Calculated properties

crystal, space group, system, theory, remark, substitution energy E_sub [eV]
tetragonal yttrium iridium nickel arsenide Y2IrNi3As4, "P-4m2, No. 115", "Si on the As site (SiAs) (site 1 of 3), substitution level 1/16", SCAN+rVV10, doubtful: it includes the strain energy of another functional's geometry, -0.2